First-principles data

r2SCAN meta-GGA run on WVC2(20-21) surface (P63/mmc, no. 194) finished: surface energy γ = 2.83 J/m^2
r2SCAN meta-GGA run on Ti2FeCo (Fm-3m), (110) surface finished: surface energy γ = 2.41 J/m^2
r2SCAN meta-GGA run on Pt3W(10-1) surface (C2/m, no. 12) finished: surface energy γ = 2.52 J/m^2
r2SCAN meta-GGA run on TiAl7 (Fm-3m), (331) surface finished: surface energy γ = 1.13 J/m^2